{"formula": "monoclinic dibarium trisilicate", "sg": "P21/c", "case": "(001)-oriented surface, 13.9 Å thick layer", "xc": "DFT-PBEsol", "calculated band gap [eV]": 1.43}
{"formula": "orthorhombic Al4AuPtBa2", "sg": "Amm2", "case": "(010)-oriented surface, 4.3 Å thick layer", "xc": "DFT-HSE06", "remark": "doubtful: it includes the strain energy of another functional's geometry", "surface formation energy [J m⁻²]": 1.04}
{"formula": "monoclinic Ge8SSe5Te2", "sg": "Pm", "case": "gallium atom occupying a germanium lattice site (site 6 of 8), substituted fraction x = 1/16", "xc": "rVV10", "remark": "doubtful: it relaxed to a cell whose proportions differ from the given one's by over 8%", "substitution energy E_sub [eV]": 0.21}
{"formula": "trigonal AlGa5N5As", "sg": "P3", "case": "neutral gallium vacancy defect (site 3 of 3), 36-atom supercell", "xc": "rMS-RPBEl", "remark": "doubtful: the cell isn't fully relaxed", "cell spin magnetic moment [Bohr magnetons]": 3.001, "highest spin magnetic moment among all atomic sites [Bohr magnetons]": 0.440}
{"formula": "SbBrCl3", "sg": "P1", "xc": "RS-DDH", "remark": "doubtful", "calculated width of the largest electronic gap close to EF [eV]": 3.381}
{"formula": "rhombohedral Ga4Rh2IrSr", "sg": "R-3m", "case": "barium atom occupying a strontium lattice site, substituted fraction x = 1/4", "xc": "DFT-PBEsol", "density of states within about 0.4 eV of the Fermi energy [states/eV per atom]": 0.401}
{"formula": "MgCaSbI", "case": "bismuth atom occupying a calcium lattice site in a sheet, substituted fraction x = 1/8", "xc": "DFT-HSE06", "remark": "doubtful", "cell spin magnetic moment [Bohr magnetons]": 0.500, "highest spin magnetic moment among all atomic sites [Bohr magnetons]": 0.188}
{"formula": "monoclinic AgTiZr", "sg": "Cm", "xc": "DFT-r2SCAN", "mean atomic volume [A^3/atom]": 19.2}
{"formula": "tetragonal Al5Pt4Rh", "sg": "P4/m", "case": "neutral nitrogen interstitial, 30-site supercell, all Δμ = 0 relative to the elemental phases", "xc": "DFT-HSE06", "remark": "doubtful: it includes the strain energy of another functional's geometry", "E_form [eV]": 1.25}
{"formula": "SnGeSSe3", "sg": "P21/m", "case": "sheet, 1 layer", "xc": "rVV10", "formation energy [eV atom⁻¹]": -0.13}
{"formula": "triclinic Ti2N2O", "sg": "P1", "case": "neutral oxygen vacancy defect (site 1 of 3), 30-site supercell, all Δμ = 0 relative to the elemental phases", "xc": "MACE-MPA-0+D3(BJ) (machine-learned potential)", "E_form [eV]": 4.03}
{"formula": "TiWN2", "sg": "P3m1", "case": "neutral N vacancy (next to 4 W), 32-atom cell", "xc": "DFT-HSE06", "density of states within about 0.4 eV of the Fermi energy [states/eV per atom]": 0.382}
{"formula": "RhNb4Ta3", "case": "slab cut parallel to the (110) plane, ~9 Å thick", "xc": "DFT-PBEsol", "lattice parameter a [angstrom]": 4.595, "lattice parameter b [angstrom]": 12.93, "average distance from each atom to its closest neighbor [angstrom]": 2.716, "out-of-plane distance between the outermost atoms [angstrom]": 6.846}
{"formula": "orthorhombic Ta6Te3S", "sg": "Amm2", "xc": "SevenNet-0 (machine-learned potential)", "remark": "doubtful: it includes the strain energy of another functional's geometry", "formation energy [eV atom⁻¹]": -0.41}
{"formula": "monoclinic VMo3S6Se2", "sg": "Cm", "case": "neutral antisite vanadium on the molybdenum sublattice (next to 6 S), 24-site supercell, all Δμ = 0 relative to the elemental phases", "xc": "rVV10", "E_form [eV]": -0.03}
{"formula": "β-beryllium oxide", "case": "platinum atom occupying a beryllium lattice site, substituted fraction x = 1/32", "xc": "SCAN+rVV10", "cell spin magnetic moment [Bohr magnetons]": 1.999, "highest spin magnetic moment among all atomic sites [Bohr magnetons]": 1.274}